First-principles data

| formula | symmetry | system | method | remark | result |
|---|---|---|---|---|---|
| tetragonal Ni₅GeSi | P4/mmm | Ge-site Al (AlGe), sublattice concentration 1/4 | GGA-PBEsol | - | DOS near E_F (about ±0.4 eV) 0.614 states/eV per atom |
| AgS2 | Cc | As substituting for S (site 4 of 4), 1 in 24 | LDA | doubtful: it includes the strain energy of another functional's geometry | substitutional energy 1.18 eV |